Computed values

SeTeW [No. 62] by B3LYP (remark: doubtful: it includes the strain energy of another functional's geometry) => energy relative to the Pnnm order -1.520 meV/atom